Computed values

According to r²SCAN+rVV10//rev-vdW-DF2, loss of a C atom from CCHC(C)CHCCHC* to the Ru(10-11) surface, leaving CHCCHC(C)CHC* + C* (remark: the same calculation in rev-vdW-DF2 missed its lab check) has a barrier height from the adsorbed reactant to the transition state of 1.16 eV.

At the RPBE//rev-vdW-DF2 level, CH3CH2OH* → CH3CHOH* + H* on Mo(110) precovered with 5.3 Br/nm² (cell cross-section 1.12 nm^2) (remark: the layer rearranges into a higher form than its reference, and a lower one may exist; the barrier may be too high, as the path starts above the reactants' lowest state) shows a barrier height from the adsorbed reactant to the transition state of 1.29 eV and a transition-state energy relative to the separately adsorbed products of 0.72 eV.